a-Si$_{3}$N$_{4}$ with 4.3 NH$_{2}$ sites and 4.3 NH sites per nm² of surface, N atom (bonded to 2 C and Zr; one of 3 alike) of intact adsorbed Zr(NMe2)4, adsorbed at a surface density of 0.86 × 10¹⁴ per cm²
functional: HSE06 ΔSCF on r²SCAN+rVV10 geometries
remark: its lab check passed, but had no case like this; one small patch, and a learned potential made the glass; the surface is metastable, as it has a lower form; partly dissociated, with a bond stretched by over 18%; a bond of the surface opens
N 1s XPS binding energy referred to the vacuum level of the surface before adsorption and calibrated to a single measured peak: 402.24 eV
N 1s BE shift from the substrate signal: 1.17 eV

α-cristobalite SiO2(101) with 4.9 single silanols per nm², N atom (in C6H18HfMgN3O; bonded to 2 C, Hf and Mg) of the adsorbed product of the step Mg-O-H* + Hf(NMe2)4 → Mg-O-Hf(NMe2)3* + HNMe2 (earlier: MgCp2 binds at O-H and loses Cp as CpH, then H2O replaces the grafted group's Cp with OH, releasing CpH), coverage 0.61 per nm²
functional: HSE06 ΔSCF on r²SCAN+rVV10 geometries
remark: its lab check passed, but had no case like this; the product may have lower forms
N 1s XPS binding energy referred to the vacuum level of the surface before adsorption and calibrated to a single measured peak: 404.04 eV